Within HISS, neutral Pt on the Ge site in Ge2PtZr2 (P4/mbm, #127) (30-atom cell) (remark: doubtful: the average over energy may be far from the value at the Fermi level itself, and can even change the other way) is found to have a mean density of states in a window of roughly ±0.4 eV centred on EF of 0.287 states/eV per atom.

ordered InP0.2As0.6Sb0.2 (Imm2, #44) was studied in hybrid DFT (HSE06) (remark: doubtful: it includes the strain energy of another functional's geometry), where its formation enthalpy equals -0.31 eV atom⁻¹.

Within DFT (r2SCAN), a neutral vacancy on the Sn sublattice (site 6 of 7) in ordered Sn0.4375Ge0.5625 (P1, #1) (32-atom cell) is found to have a calculated E_gap (HOMO-LUMO) of 0.000 eV.

Within HISS, a neutral vacancy on the Pd sublattice in PdRb2SSe (Imm2, #44) (35-atom cell) (remark: doubtful: the run may have ended in a false, metastable or unconverged electronic or spin state) is found to have a calculated largest gap near EF of 1.647 eV, a calculated E_gap (HOMO-LUMO) of 1.647 eV and a cell spin magnetic moment of 2 μB.

FrAuSe (Cmcm) was studied in DFT (PBEsol), where its calculated band gap Eg equals 1.46 eV.

Within DFT (r2SCAN), a neutral vacancy on the P sublattice (site 2 of 7) in ordered Ta0.25Nb0.75As0.125P0.875 (Pm, #6) (32-atom cell, from the pure elements) is found to have a defect formation enthalpy ΔHf of 4.32 eV.

Within SevenNet-l3i5 (machine-learned potential), a neutral vacancy on the Al sublattice (next to 8 Al and 6 Cr) in Al4Cr3 (I4/mmm, #139) (35-atom cell, Cr-rich) is found to have a defect formation enthalpy ΔHf of 1.05 eV.

Ag2AuCu (P4/mmm, #123) was studied in r2SCAN+SOC, where its mean density of states in a window of roughly ±0.4 eV centred on EF equals 0.268 states/eV per atom.